With r2SCAN meta-GGA, we obtain for indium(I) selenide in Pnnm (at p = 8 GPa) a longest distance from Se to its first shell of neighbours of 3.007 Å and a change in volume of -15.69 %.